Simulation summary

ZrHfPt (No. 129); PET-OMat-S (machine-learned potential) (remark: without LO-TO splitting); top optical phonon 217 cm⁻¹
Cs2Ca2AsSb (No. 99); DD-r²SCANH; calculated band gap 2.69 eV
Al3W2V (No. 123); DFT (PBEsol) (remark: doubtful); density of states within about 0.2 eV of the Fermi level 0.935 states/eV per atom
Si4C3Ge (No. 215); MS-PBEl; volume 12.8 Å³ per atom
YGa4AlN6 (No. 156); DFT (r2SCAN); lowest optical phonon at the zone centre (negative if imaginary) 34.38 cm⁻¹; mean electronic relative permittivity 5.681; long-wavelength refractive index (mean over directions) 2.384; birefringence (extraordinary less ordinary index) -0.071
Ir3In (No. 221); PET-MAD-S 1.6 (machine-learned potential); energy of formation 0.14 eV per atom
Sn2CGe (No. 186); PET-OMat-S (machine-learned potential) (remark: without LO-TO splitting); top optical phonon 481 cm⁻¹
Hf3ScTi4As4 (No. 107); r²SCAN+SOC; volume 17.3 Å³ per atom
Al3TiRh4 (P4/mmm); PBEsol+DMFT; largest lasting moment of a d shell in the paramagnet 0.082 μB; largest instantaneous moment of a d shell 1.515 μB; mass enhancement of the quasiparticles 1.121
Cr3Co4Zn (No. 166); PBEsol+DMFT; largest lasting moment of a d shell in the paramagnet 1.923 μB; largest instantaneous moment of a d shell 2.723 μB; mass enhancement of the quasiparticles 3.176
InGa2AlSb2As2 (No. 8), uniaxially strained by -2% along [001]; SevenNet-0 (machine-learned potential) (remark: without LO-TO splitting); top optical phonon 302 cm⁻¹
ScAsSe3 (No. 11); N12 (remark: doubtful); mean electronic relative permittivity 15.32; long-wavelength refractive index (mean over directions) 3.914
SrCu2O4 (No. 53); DFT (PBEsol); bulk modulus 78 GPa
In8Bi7P (No. 216); DFT (r2SCAN) (remark: doubtful; metallic, and in good metals electrons carry most of the heat; the lattice part leaves out scattering by electrons, so may be too high); mean lattice thermal conductivity at 300 K 3.038 W/(m K); mean lattice thermal conductivity at 300 K with a single isotope of each element 3.039 W/(m K)
BaAcGaO4 (No. 107); AM05; mean electronic relative permittivity 4.668; long-wavelength refractive index (mean over directions) 2.160
PdGeS4 (No. 10); rVV10; shear modulus (Hill average) 23.29 GPa; Young's modulus (Hill average) 58.86 GPa; Poisson's ratio (Hill average) 0.264